Computed values

Co3Ni (#221) (pressurized to 4.5 GPa) was studied in r2SCAN+SOC, where its density of states within about 0.2 eV of the Fermi level equals 0.781 states/eV per atom, its largest spin moment on one atom equals 1.916 μB and its largest orbital moment on one atom, in size equals 0.070 μB.

Mg5Zn (#155) was studied in LDA, where its density of states within about 0.2 eV of the Fermi level equals 0.316 states/eV per atom.

YScAgIn (#216) was studied in LDA, where its density of states within about 0.2 eV of the Fermi level equals 0.978 states/eV per atom and its mean Fermi velocity equals 2.106 10⁵ m/s.

Ta2GeC (#194) was studied in HSE06, where its density of states within about 0.2 eV of the Fermi level equals 0.230 states/eV per atom, its shear modulus (Hill average) equals 120.4 GPa, its Young's modulus (Hill average) equals 307.1 GPa, its elastic constant C11 equals 339.8 GPa, its elastic constant C12 equals 160.3 GPa and its elastic constant C13 equals 178.9 GPa.

Within HSE06, ZrNbCSn (#164) is found to have a density of states within about 0.2 eV of the Fermi level of 0.285 states/eV per atom.

Within r2SCAN+SOC, V2CGe (#160) is found to have a density of states within about 0.2 eV of the Fermi level of 0.643 states/eV per atom and a mean Fermi velocity of 2.927 10⁵ m/s.

Within PBEsol+SOC, RhCu (#141) is found to have a density of states within about 0.2 eV of the Fermi level of 1.347 states/eV per atom.

Within r2SCAN+rVV10, AuCd-type NbPt is found to have a density of states within about 0.2 eV of the Fermi level of 0.810 states/eV per atom, a mean Fermi velocity of 4.377 10⁵ m/s, a Drude plasma energy (mean over directions) of 5.847 eV and a resistivity times mean free path, ρλ (mean over directions) of 8.544 10⁻¹⁶ Ω m².

Within optB88-vdW, B2 RuAl (Pm-3m) (+4.5% shear strain between [001] and [110]) is found to have a density of states within about 0.2 eV of the Fermi level of 0.811 states/eV per atom, a mean Fermi velocity of 5.424 10⁵ m/s, an energy relative to the unstrained cell of 9.916 meV/atom and a shear stress of 5.175 GPa.

Within optB86b-vdW, TiSSe (#11) is found to have a density of states within about 0.2 eV of the Fermi level of 0.230 states/eV per atom.

Measurements on unstrained Cu (Fm-3m) find a plasma energy of 9.04 eV (unscreened Drude value). fcc Cu (+5.4% shear, axes [001] and [110]) was studied in r2SCAN, where its density of states within about 0.2 eV of the Fermi level equals 0.285 states/eV per atom, its mean Fermi velocity equals 11.41 10⁵ m/s, its Drude plasma energy (mean over directions) equals 9.303 eV, its resistivity times mean free path, ρλ (mean over directions) equals 6.537 10⁻¹⁶ Ω m² and its shear stress equals 5.025 GPa.

YZrNi4Ga2 (P-6m2) was studied in vdW-DF3-opt2, where its density of states within about 0.2 eV of the Fermi level equals 0.671 states/eV per atom.

Sc2Au4ZnGa (#123) was studied in HSE06, where its density of states within about 0.2 eV of the Fermi level equals 0.403 states/eV per atom.

RhNiCuSn (#216) (using the RhNiCuGa cell parameters) was studied in HSE06 (remark: doubtful: the cells may be in different spin or electronic states, so their differences needn't come from the stated change), where its density of states within about 0.2 eV of the Fermi level equals 0.264 states/eV per atom, its spin polarisation near the Fermi level equals 29.69 % and its largest spin moment on one atom equals 0.306 μB.

Within AM05, MoPdNi2Ge2 (#99) (-0.5% uniaxial deformation along [001]) is found to have a density of states within about 0.2 eV of the Fermi level of 0.855 states/eV per atom.

MnPt5 (#65) was studied in HSE06, where its density of states within about 0.2 eV of the Fermi level equals 0.458 states/eV per atom, its spin polarisation near the Fermi level equals 14.33 % and its largest spin moment on one atom equals 4.357 μB.

Within HSE06, InAu2Bi (#6) (pressurized to 4 GPa) (remark: doubtful: it relaxed to a cell whose proportions differ from the given one's by over 8%) is found to have a density of states within about 0.2 eV of the Fermi level of 0.334 states/eV per atom and a mean Fermi velocity of 9.971 10⁵ m/s.

TaNbWAg3 (#6) was studied in SG4, where its density of states within about 0.2 eV of the Fermi level equals 0.810 states/eV per atom.

Zr4In2BN (#164) was studied in HSE06, where its density of states within about 0.2 eV of the Fermi level equals 0.309 states/eV per atom.

Within SCAN, LiCo2Si (#225) is found to have a density of states within about 0.2 eV of the Fermi level of 0.342 states/eV per atom and a mean Fermi velocity of 6.033 10⁵ m/s.

Within HISS+SOC, NbGeAs (#129) is found to have a density of states within about 0.2 eV of the Fermi level of 0.196 states/eV per atom.

HfZrRu2Bi2 (#115) (using the HfZrRu2Sb2 cell parameters) was studied in SCAN+rVV10, where its density of states within about 0.2 eV of the Fermi level equals 1.115 states/eV per atom.

CaPdAg4 (#216) was studied in r2SCAN, where its density of states within about 0.2 eV of the Fermi level equals 0.258 states/eV per atom, its Drude plasma energy (mean over directions) equals 5.365 eV and its resistivity times mean free path, ρλ (mean over directions) equals 15.32 10⁻¹⁶ Ω m².

Within vdW-DF2, D022 MoNi3 is found to have a density of states within about 0.2 eV of the Fermi level of 0.888 states/eV per atom and a mean Fermi velocity of 2.765 10⁵ m/s.

Within PBEsol, ordered Sn0.375Si0.125Ge0.5 (#8) (ε = +3% along [001], all other strain components zero) is found to have a density of states within about 0.2 eV of the Fermi level of 0.126 states/eV per atom, an energy relative to the unstrained cell of 7.006 meV/atom and a uniaxial stress, positive in tension of 2.703 GPa.

Within r2SCAN+SOC, In3Al2As4Sb (#160) (using the Ga3Al2As4Sb cell parameters) is found to have a density of states within about 0.2 eV of the Fermi level of 0.040 states/eV per atom.

Mg2LaPtGa (I4mm) was studied in mBEEF, where its density of states within about 0.2 eV of the Fermi level equals 0.588 states/eV per atom.

MgAuSb (#216) (using the MgPtSb cell parameters) was studied in WC, where its density of states within about 0.2 eV of the Fermi level equals 0.163 states/eV per atom and its mean Fermi velocity equals 6.744 10⁵ m/s.

AgGaGe5 (#123) was studied in LAK, where its density of states within about 0.2 eV of the Fermi level equals 0.415 states/eV per atom.

Within AM05, Mg2Ge (P-62m) is found to have a density of states within about 0.2 eV of the Fermi level of 0.228 states/eV per atom.

LuIn2Al (#123) was studied in HSE12s, where its density of states within about 0.2 eV of the Fermi level equals 0.491 states/eV per atom, its shear modulus (Hill average) equals 35.60 GPa, its Young's modulus (Hill average) equals 90.08 GPa, its elastic constant C11 equals 116.3 GPa, its elastic constant C12 equals 37.59 GPa and its elastic constant C13 equals 40.39 GPa.

Ca2FeCo3Si2P2 (#5) ((001) in-plane biaxial strain of +1.2%) was studied in HSE06, where its density of states within about 0.2 eV of the Fermi level equals 0.221 states/eV per atom, its energy relative to the unstrained cell equals 3.454 meV/atom and its mean in-plane stress, positive in tension equals 3.232 GPa.